Calculated properties

Crystal & Symmetry & System & Method & Calculated electronic band gap [eV] \\
\hline
Cu2TiAs2 & P-3m1 & - & PBEsol & 0.00 \\
Zn3S2Te & R3m & - & LDA & 0.15 \\
Al3NAs2 & I-4m2 & +4.5% biaxial strain parallel to (001), zero out-of-plane strain & GLLB-SC & 1.40 \\
In4NSb3 & Amm2 & - & HSE12+SOC & 0.00 \\